Calculated properties

[r2SCAN+rVV10] Bi2Mo3O12 [P-4]: ΔEf = -1.9 eV atom⁻¹
[G0W0@r2SCAN, before the exciton] Rb2MgHfO2F4 [P4/mmm, #123]: theoretical G₀W₀ quasiparticle gap (excitonic effects neglected) = 6.24 eV
[r2SCAN+rVV10] (22-1)-oriented KCaAgSnO4 surface [P2_1/c, #14]: surface energy γ = 0.9 J m-2
[r2SCAN meta-GGA] Hf8Ti16TlC16S12 [P-6m2, #187]: calculated density = 6.33 g/cc, energy above the convex hull of competing phases = 87 meV/atom, cohesive energy (E_coh) = 6.61 eV atom⁻¹, electronic density of states at the Fermi level N(EF) = 0.42 per eV per atom
[r2SCAN meta-GGA] BaMgO2 [Cmcm], (130) surface: IP = 3.6 eV
[r2SCAN+rVV10] Rb2Zn13Se14 [P-4m2]: ΔEf = -0.8 eV atom⁻¹
[r2SCAN meta-GGA] RaPtSi [P2_13, #198]: atomic volume = 26 A^3/atom
[SCAN] Cu4Al4TeS7 [Pm, #6]: theoretical VBM–CBM gap = 0.9 eV